Computed values

[DFT-HSE06] diamond cubic Si, Se-vacancy pair (Se_Si–V_Si), M_tot = 2 μ_B at q = 0, M_tot = 1 μ_B at q = -1 (remark: the spin is unsure; such values missed their lab check): E(q = 0, R_eq of q = -1) − E(q = 0, R_eq of q = 0) = 0.20 eV, Huang–Rhys S of the final charge state 0 after a vertical transition at the geometry of charge state -1 = 11, 1D effective phonon energy ħΩ, charge 0, 0/-1 CCD = 18 meV, E(q = -1, R_eq of q = 0) − E(q = -1, R_eq of q = -1) = 0.17 eV, Huang–Rhys S of the final charge state -1 after a vertical transition at the geometry of charge state 0 = 9.9, 1D effective phonon energy ħΩ, charge -1, 0/-1 CCD = 17 meV